Pr2SbO2 (#139) by r2SCAN meta-GGA => heat of formation -2.83 eV per atom
Cd3MnTe4 (#121) by r2SCAN meta-GGA => heat of formation -0.57 eV per atom
KNa3Hf2O6 (#193) by r2SCAN meta-GGA => heat of formation -2.73 eV per atom
LiSr3RuO6 (#167) by r2SCAN meta-GGA => heat of formation -2.46 eV per atom
BiNbO4 (#52) by r2SCAN meta-GGA => heat of formation -2.30 eV per atom
Sr3Ta2O8 (#15) by r2SCAN meta-GGA => heat of formation -3.24 eV per atom
CaHg2Bi (#139) by r2SCAN meta-GGA => heat of formation -0.45 eV per atom
Ba6BiP3 (#11) by r2SCAN+rVV10 => heat of formation -1.22 eV per atom
Hf6CoAl2 (P-62m) by r2SCAN meta-GGA => heat of formation -0.33 eV per atom
Sr3Cr2O8 (#166) by r2SCAN meta-GGA => heat of formation -2.71 eV per atom
In3Te2Se2 (#166) by r2SCAN+rVV10 => heat of formation -0.50 eV per atom
Rb2HgSnS4 (C2) by r2SCAN+rVV10 => heat of formation -0.90 eV per atom
Cu2MgSiSe2S2 (#5) by r2SCAN meta-GGA => heat of formation -0.74 eV per atom
orthorhombic ZnSnN2 (Pna21) by r2SCAN+rVV10 => heat of formation -0.15 eV per atom
Na3VO4 (#121) by r2SCAN meta-GGA => heat of formation -2.34 eV per atom [experiment: Na3VO4 (phase not stated): formation enthalpy = -420 kcal/mol, or -2.28 eV/atom (298 K)]
YSc2Zn (Pnma) by r2SCAN meta-GGA => heat of formation -0.16 eV per atom